Computed values

A (111) film of Mo (about 8 Å thick, with Fe for the outermost Mo) was studied in AM05, where its vacuum work function equals 4.29 eV.
Within DFT-r2SCAN, the (010) monoclinic intermetallic RuIr5 surface (C2/m, No. 12) (12.1-Å-thick slab) is found to have a vacuum work function of 4.91 eV.
Within DFT-r2SCAN, the (10-11) rhombohedral intermetallic PdIr surface (R-3m, No. 166) (7.1-Å-thick slab) is found to have a vacuum work function of 5.06 eV.
A (11-20)-oriented slab of CaAl2Si2 (calcium aluminum silicide) (~8 Å thick, outermost Ca replaced by Y) was studied in DFT-PBE, where its vacuum work function equals 3.92 eV.